Within r2SCAN+rVV10, the reaction Te-O + H2O → Te-OH + H-O of one molecule with one Te-O bond in amorphous TeO2 (at one 2.13 Å bond picked for a low transition state, with the attacked Te bonded to 4 O, and the leaving O to 2 Te at an angle of 112° to the bond, in the product) (remark: a learned potential made the glass) is found to have a net Bader charge of the tellurium atom under attack of 2.39 e, a QTAIM charge of the leaving O atom of -1.21 e, a partial charge (Bader) on the molecule's O of -1.20 e and a Bader charge of the transferred hydrogen of 0.64 e.